Computed values

| Crystal | Symmetry | Case | Functional | Remark | Result |
|---|---|---|---|---|---|
| the reaction C2H6* → C2H5* + H* on Ir(100) | - | - | harmonic transition-state theory on RPBE//rev-vdW-DF2 | the reactant is unbound in this method, so this means little | log10 of the forward rate coefficient in s⁻¹ at 200 °C 7.1; log10 of the forward rate coefficient in s⁻¹ at 300 °C 7.9; log10 of the forward rate coefficient in s⁻¹ at 400 °C 8.4 |
| earliest intermediate in the cleavage of the Zr-O bond joining Zr(OH)3 to OZr(OH)3 (a ZrO2 cluster model) by aqueous HF with H3O⁺ | - | 3 further explicit waters, etchant at 1 mol/L, its parts already together, a path on which the metal first binds the new group; at this point: with the bond whole and a new group other than water on the metal | ωB97M-V/SMD//B3LYP-D4 | - | Wiberg bond order between the central Zr and the leaving O 0.90; net atomic charge of the zirconium centre from intrinsic atomic orbitals 1.76 e; charge of the departing O atom in the intrinsic atomic orbital basis -0.79 e; Zr-F Wiberg bond order (new bond) 0.65 |
| wurtzite GaN | P63mc | As on N's site next to Mn on Ga's site, charge +2, spin 1, about C3v symmetry, nucleus: As with 1 Mn at 2.23 Å and 3 Ga at 2.32 Å, part of the defect, 2.23 Å from the atom with the most spin | r²SCAN on HSE06 geometries | - | quadrupole coupling constant e²qQ/h of ⁷⁵As 128 MHz; ∫(ρ↑ − ρ↓) dV over the atom's Voronoi cell -0.076 electrons |
| substitutional Sb at the Si site 3.3 Å below the Ni/Si-terminated NiSi(010) surface | - | indexed with b < a < c | rev-vdW-DF2 | - | height of Sb relative to the top atomic plane of the clean surface -3.21 Å; Sb displacement from the ideal lattice site 0.12 Å; shortest Sb–Ni distance 2.43 Å; shortest Sb–Si distance 2.84 Å; net Bader charge of Sb 0.41 e; greatest distance moved by a host atom 0.27 Å |
| rutile SnO2 | P42/mnm | P on O's site, charge +3, P relaxed off the site, like an interstitial beside a vacancy, no free-carrier scattering, 1e20 defects/cm³, averaged over directions | PBEsol (partly with r²SCAN force constants) + T-matrix and Boltzmann transport | the same calculation in r2SCAN missed its lab check on dopants that give free carriers; the defect's scattering is probably a little low | κ_ph at room temperature for a 20 nm phonon-boundary scattering length 6.97 W/(m·K); κ_ph at room temperature for a 100 nm phonon-boundary scattering length 9.89 W/(m·K); κ_ph at room temperature for a 1000 nm phonon-boundary scattering length 13.0 W/(m·K) |
| amorphous In-Ga oxide (In:Ga = 1:2) | - | O atom (bonded to 3 Ga; 3.34 Å from the defect) at an O vacancy holding one H (charge +1; as H on metal; the missing O was bonded to 1 In and 3 Ga; nearest metals Ga at 1.9 Å, Ga at 1.9 Å, Ga at 2.2 Å, In at 2.3 Å and Ga at 3.4 Å) | LAK on r²SCAN geometries | such values missed their lab check; a learned potential made the glass | oxygen-17 quadrupolar coupling C_Q 4.26 MHz |
| polar orthorhombic (Pca21) HfO2 with S on 3.12% of the anion sites | - | stress-free, Hf32O62S2 cell, uniform polarization reversal through the tetragonal structure | r²SCAN+rVV10 | the tetragonal structure is distorted | average displacement of the anions with respect to the cations 0.642 Å; Z* of an anion averaged over its travel -1.94 e |
| a shorted capacitor of polar (Pca21) Hf0.5Zr0.5O2 (001) between RuAl(110) electrodes | - | 8 cation planes thick, ordered alloy, CsCl-type RuAl strained to fit the film, abrupt single-domain model, polarization counted from cubic fluorite, with 1/2 O removed and 1/2 N added for each outermost cation at its top interface, polarized toward the top interface | r²SCAN+rVV10 | not checked against measurements | out-of-plane zero-field polarization of the structure at the film center, relative to cubic fluorite 54.9 μC/cm2; mid-film electric displacement 55.0 μC/cm2; perpendicular strain ε_⊥ at the centre of the film, measured from bulk with the same in-plane lattice -0.1 %; average out-of-plane polar cation–anion displacement in the bulk 0.29 Å |
| Bi-doped Si3Ge (P-4m2, 1.04% of Si sites substituted, 3.8×10²⁰ cm⁻³) | - | ordered alloy, neutral dopants (periodic supercell), site neighbored by 2 Si and 2 Ge, pristine r2SCAN lattice, site symmetry mm2, spin-orbit coupling excluded | HSE06 on r²SCAN geometries | not checked against measurements; another form is close in energy, and other methods may prefer it | number of free electrons donated by each dopant atom 1 |
| amorphous In-Ga-Zn oxide (In:Ga:Zn = 2:3:1) | - | In atom (with a share of the trapped electrons; neighbours O at 2.11, 2.21, 2.23, 2.37 and 2.38 Å; nearest metal In at 2.80 Å; 4.42 Å from the defect) at an O vacancy holding one H (charge -1; as H on metal; the missing O was bonded to 3 In and 1 Ga; nearest metals Ga at 2.0 Å, In at 2.3 Å, In at 2.3 Å, In at 2.4 Å and Ga at 2.8 Å) | r²SCAN ΔSCF | not checked against measurements; a learned potential made the glass; it may ionize in a larger cell; metals trap two of the electrons, and in HSE06 such forms are almost never as stable as charge +1; includes a lasting rearrangement of the glass; without the cell's charged background, about 0.2 eV higher per unit of positive charge | In 3d XPS binding energy shift vs. the mean over In atoms in the defect-free film -0.71 eV |
| gaseous Pd(hfac) | - | name: (hexafluoroacetylacetonato)palladium | binary-encounter-Bethe (BEB) theory on G0W0 levels//ωB97X-D3(BJ) | not checked against measurements | total cross section for ionization by electron impact at 10 eV 0.0724 Å²; total cross section for ionization by electron impact at 12 eV 0.759 Å²; total cross section for ionization by electron impact at 15 eV 2.26 Å²; total cross section for ionization by electron impact at 20 eV 6.05 Å²; total cross section for ionization by electron impact at 30 eV 13.3 Å²; total cross section for ionization by electron impact at 50 eV 20.7 Å² |
| conversion of surface-bound CH3CH(CH3)OH to surface-bound CH3CH(CH3)O and one H adatom on Ru(0001) with acac preadsorbed at an areal density of 2.5 nm⁻² | - | 1.59 nm² cell, acac: acetylacetonate | RPBE//rev-vdW-DF2 | the barrier may be too high, as the path starts above the reactants' lowest state; the reactant is unbound in this method, so this means little | activation energy from the adsorbed reactant 1.08 eV |